Computed values

BeNd2O4 (Pna2_1); DFT (r2SCAN) (remark: 4f moments left out); net magnetization 0.00 Bohr magnetons per atom
Te3Y2 (Pnma), no spin; vdW-DF3-opt2; volume 29.8 A^3/atom
HfN4TaTi2 (I4/mmm); DFT (r2SCAN); bulk modulus B 305 GPa
Mn5N3 (I4/mmm); DFT (r2SCAN); shear elastic modulus 93 GPa; elastic modulus 226 GPa
Cd2CsLaS2Te2 (R-3m), bands: hse06, direction: fastest, kelvin: 300, field: 100, length: 50; ensemble Monte Carlo (on r2SCAN's valleys corrected by HSE06); electron ⟨v⟩ over the first 50 nm travelled at F = 100 kV/cm 1.86 10⁷ cm/s; Monte Carlo electron mobility along the field 300 cm² V⁻¹ s⁻¹
FeAsO4 (Cmmm), temperature: 300; r2SCAN+U (remark: without scattering by spins); r2SCAN+U Boltzmann-transport lattice thermal conductivity κ_l along the highest-κ direction at 300 K 32.64 W m⁻¹ K⁻¹; average lattice thermal conductivity of the isotopically pure crystal at 300 K (BTE, r2SCAN+U) 24.91 W m⁻¹ K⁻¹; lattice thermal conductivity along the a axis at 300 K from the Boltzmann transport equation with r2SCAN+U 13.32 W m⁻¹ K⁻¹; b-axis lattice thermal conductivity κ_l at T = 300 K from Boltzmann transport theory at the r²SCAN+U level 28.55 W m⁻¹ K⁻¹; c-axis lattice thermal conductivity at 300 K from the Boltzmann transport equation with r2SCAN+U 32.64 W m⁻¹ K⁻¹
ordered Ge0.8Si0.2 (P4_12_12); DFT (r2SCAN); volume 22.6 A^3/atom
rock-salt SeSn (Fm-3m); r2SCAN+rVV10; volumetric mass density 6.13 g/cm3; E_coh 3.52 eV/atom; Fermi-level density of states 0.013 per eV per atom [measured: SeSn (Pnma): density = 6.18 g/cm³ (theoretical (fully dense) density), cohesive energy = 619 kJ/mol, or 3.21 eV per atom (heats of formation)]